Computed values

the gas-phase dissociative ionization e⁻ + VCl3(NMe2) → VCl3 + NMe2⁺ + 2 e⁻ was studied in ωB97M-V//ωB97X-D3(BJ) (remark: not checked against measurements; a ground state's spin is unsure; the ion is taken intact, though it has a lower isomer), where its thermochemical threshold energy at 0 K equals 11.36 eV. dissociative electron attachment to gas-phase GeOF2 yielding O⁻ and GeF2 was studied in PBE0-D3(BJ)//ωB97X-D3(BJ) (remark: not checked against measurements), where its thermochemical threshold energy at 0 K equals 1.45 eV.